{"formula": "cubic YMn26Co27", "sg": "No. 221", "xc": "r2SCAN meta-GGA", "shear modulus [GPa]": 107, "Young's modulus [GPa]": 271}
{"formula": "orthorhombic magnesium telluride", "sg": "No. 62", "xc": "rev-vdW-DF2", "net magnetic moment [μB/atom]": 0.0}
{"formula": "BaSrPt2O6", "sg": "P31m", "xc": "r2SCAN meta-GGA", "volume [Å³/atom]": 15}
{"formula": "InS", "sg": "P-6m2", "case": "(0001) surface", "xc": "r2SCAN+rVV10", "semilocal ionisation energy [eV]": 5.98, "semilocal electron affinity [eV]": 4.90}
{"formula": "monoclinic vanadium oxysulfate", "sg": "No. 9", "xc": "r2SCAN+U+rVV10", "formation energy [eV/atom]": -1.9, "expt.": "VO(SO4) (phase not stated): formation enthalpy -1309 kJ/mol (298 K)"}
{"formula": "CsLi3Ba3Pt3", "sg": "P4/nmm", "xc": "r2SCAN+rVV10", "formation energy [eV/atom]": -0.5}
{"formula": "rhombohedral RbLa4As2Te3", "sg": "No. 160", "xc": "r2SCAN meta-GGA", "net magnetic moment [μB/atom]": 0.0}
{"formula": "Hf3PbB5", "sg": "P-6m2", "xc": "r2SCAN meta-GGA", "density [g/cm³]": 11.65}